Crystal & Symmetry & Case & Functional & Remark & Result \\
\hline
a-In–Ga–Zn–O with cation ratio In:Ga:Zn = 5:1:6 & - & O atom (neighbours Ga at 2.07 Å (which has 4 O), In at 2.16 Å (4 O), In at 2.18 Å (5 O), Zn at 2.18 Å (5 O); 2.15 Å from the defect) at an O vacancy (charge 0; the missing O was bonded to 2 In and 1 Ga; nearest metals In at 1.6 Å, Ga at 1.7 Å, In at 2.4 Å, Zn at 3.3 Å and In at 3.6 Å) & r2SCAN meta-GGA & such values missed their lab check; a learned potential made the glass; it may ionize in a larger cell & ¹⁷O quadrupolar coupling constant C_Q -2.34 MHz; EFG asymmetry parameter η 0.77 \\
SiH$_2$Cl–H bond-breaking step SiH$_3$Cl* → SiH$_2$Cl* + H* on Si-terminated t-MoSi$_2$(112) with 1.8 C$_6$H$_6$ nm⁻² preadsorbed & - & surface cell area 1.65 nm² & rev-vdW-DF2 & this method missed its lab check on clean surfaces' barriers; DFT didn't follow the whole path; the clean surface's cell may differ in width & transition-state destabilisation relative to the clean surface, both energies referenced to the gas (positive = less stable) -0.07 eV \\
Ti(CH3)Cl3 adsorbed on Al-terminated γ-TiAl(110) precovered with 17.5 Al per nm² & - & surface cell area 1.37 nm² & rev-vdW-DF2 & - & net Bader charge of the adsorbate -0.26 e; change in work function due to adsorption -0.15 eV; highest-frequency harmonic mode of the adsorbate 3021 cm⁻¹ \\
HfAl$_2$O$_5$ (amorphous) & - & one N2 molecule, static structure, most stable location in one simulation box, center-to-nearest-atom distance in undisturbed glass: 2.12 Å, shortest contact: N···O 2.40 Å & r2SCAN+rVV10 & a learned potential made the glass; for the intact gas, which may also react with the glass & harmonic vibrational frequency of the guest's highest mode with the glass atoms frozen 2460 cm⁻¹; 2nd highest harmonic eigenfrequency of the guest with the glass immobilised 340 cm⁻¹; rigid-host harmonic frequency ω of guest mode 3 (in descending order of frequency) 290 cm⁻¹; 4th highest harmonic frequency of the guest (host atoms fixed) 250 cm⁻¹; 5th highest harmonic frequency of the guest (host atoms fixed) 220 cm⁻¹; 6th highest harmonic frequency of the guest (host atoms fixed) 150 cm⁻¹ \\
reaction Si(CH$_2$Cl)(CH$_3$)$_2$-OSiH$_3$ + OH⁻ (aqueous Si–O cleavage, cluster model for silylated oxides or low-k films) & - & 3 additional explicit water molecules, 1 M etchant, associative mechanism & r2SCAN-D4/SMD//B3LYP-D4 & this method missed its lab check & maximum Gibbs energy rise from the reactants or any minimum to a later transition state at 25 °C 63.2 kJ mol⁻¹; log₁₀(k$_{TST}$/s⁻¹) per bond (25 °C, [etchant] = 1 M) 1.7 \\
a-In–Ga–Zn–O with cation ratio In:Ga:Zn = 1:1:2 & - & Zn atom (bonded to 3 O; 3.62 Å from the defect) at an O vacancy holding one H (charge +1; as H on metal; the missing O was bonded to 2 Ga and 1 Zn; nearest metals Ga at 1.7 Å, Zn at 2.1 Å, Ga at 2.4 Å, Zn at 3.5 Å and Zn at 3.6 Å) & LAK on r2SCAN geometries & such values missed their lab check; a learned potential made the glass & ⁶⁷Zn quadrupolar coupling constant C_Q 54.5 MHz \\
amorphous InGaZnO$_4$ with a surface OH density of 6.9 nm⁻² & - & band of the rock of CH3 bonded to C (mixed with the C-C stretch of CH3 bonded to C; the 3rd highest in wavenumber of 4 such; 2 modes per cell) at the reacting site before the step O-AlMe(OiPr)* + H2O → O-Al(OH)(OiPr)* + CH4 (earlier: AlMe2(OiPr) monomer binds at O-H and loses Me as CH4), cell area 1.2 nm² & DFT (PBEsol) & not checked against measurements; one small patch, and a learned potential made the glass; rough, from few k-points & per-cell infrared absorption intensity summed over x and y in the surface plane 2.3 km/mol \\
Si–Si bond oxidation in SiH$_2$(SiH$_3$)-SiH$_3$ (Si cluster model) by aqueous HO$_2$⁻ & - & microsolvated by 6 additional H2O, c(etchant) = 1 mol/L, oxidation in multiple steps & LC-ωPBE-D3(BJ)/SMD//B3LYP-D4 & this method missed its lab check & maximum Gibbs energy rise from the reactants or any minimum to a later transition state at 25 °C 87.1 kJ mol⁻¹; log₁₀(k$_{TST}$/s⁻¹) per bond (25 °C, [etchant] = 1 M) -2.5 \\
gaseous RuH4 & - & name: ruthenium tetrahydride & G0W0@ωB97X-D3(BJ)//ωB97X-D3(BJ) & not checked against measurements & ionisation energy of occupied level 1, counted from the highest, degenerate levels grouped 8.8 eV; ionisation energy of occupied level 2, counted from the highest, degenerate levels grouped 10.7 eV; ionisation energy of occupied level 3, counted from the highest, degenerate levels grouped 11.9 eV; ionisation energy of occupied level 4, counted from the highest, degenerate levels grouped 12.8 eV \\
the third transition state in the aqueous cleavage of the Si-O bond of Si(NH2)3-OSiH3 (a cluster model of silicon oxynitride) by two HF & - & 3 further explicit waters, etchant at 1 mol/L, its parts already together, associative path; at this point: Si-F forms & ωB97M-V/SMD//B3LYP-D4 & - & Wiberg bond index of the Si–O bond to the leaving group 0.67; intrinsic atomic orbital (IAO) charge on the Si center 1.86 e; charge of the departing O atom in the intrinsic atomic orbital basis -1.02 e; Si-F WBO (bond being formed) 0.06 \\
zinc-blende ZnS(110), with one H2S for each top Zn, a third of them split into SH and H & - & reaction S-H* + SiMe3(NMe2) → S-SiMe3* + HNMe2 (first ligand exchange), 1.22 nm² cell & HSE06-D3(BJ)//r2SCAN+rVV10 & not checked against measurements; a more strongly bound state lies off this path; the reference surface relaxed to a lower form & energy of adsorption before reaction, with negative values for bound states -0.53 eV \\
amorphous In-Ga-Zn oxide (In:Ga:Zn = 1:4:1) & - & O atom (bonded to 3 Ga at 1.85 to 2.08 Å), defect-free, quenched sample 6 & HSE06 on r2SCAN geometries & such values missed their lab check; a learned potential made the glass & ¹⁷O quadrupolar coupling constant C_Q 5.59 MHz \\
alpha-quartz SiO2 & P3221 & Al on Si's site next to Sn on Si's site, net spin 2 μB at charge +1 and 1 μB at charge 0, in a metastable form at charge 0 & HSE06 hybrid DFT & such energies were too low in their lab check & E$_{em}$ for electron capture at q = +1 (vertical, if radiative) 6.32 eV; vertical hole photoionization energy of the defect in charge state +1 1.50 eV \\
*HCOOH → *CHOH + *O on Ru(0001) predosed with chlorine to 5.9 atoms nm⁻² & - & surface cell area 1.02 nm² & harmonic transition-state theory on r2SCAN+rVV10//rev-vdW-DF2 & the same calculation in rev-vdW-DF2 missed its lab check on clean surfaces' barriers; an adsorbed state may be short-lived & log10 of the reverse rate constant in s⁻¹ at 300 °C, per site at unit coverages 4.8 \\
a 5-layer stack of H-MoTe2 in AbA CaC AbA BcB CaC stacking & - & sites lettered from the bottom, anions in capitals & rev-vdW-DF2 with spin-orbit coupling & not checked against measurements & conduction band edge at a fraction 0.60 of the path from Γ to K with respect to the vacuum level above the slab -4.272 eV; fraction of the CBM state localized on layer 1 from the bottom 15 %; fraction of the CBM state localized on layer 2 from the bottom 44 %; fraction of the CBM state localized on layer 3 from the bottom 29 %; fraction of the CBM state localized on layer 4 from the bottom 10 %; fraction of the CBM state localized on layer 5 from the bottom 2 % \\
cerium dioxide & Fm$\bar{3}$m & fluorite structure, uniaxial tension along [100], all other stress components relaxed & r2SCAN meta-GGA & run without spin, though a magnetic state lies lower at the highest stress; past the first instability in r2SCAN & interatomic distance for the most elongated O–O neighbor pair under 7.5% tensile strain 2.924 angstrom; interatomic distance for the most elongated O–O neighbor pair under 10% tensile strain 2.992 angstrom; interatomic distance for the most elongated O–O neighbor pair under 12.5% tensile strain 3.060 angstrom; interatomic distance for the most elongated O–O neighbor pair under 15% tensile strain 3.128 angstrom; interatomic distance for the most elongated O–O neighbor pair under 17.5% tensile strain 3.196 angstrom; interatomic distance for the most elongated O–O neighbor pair under 20% tensile strain 3.264 angstrom \\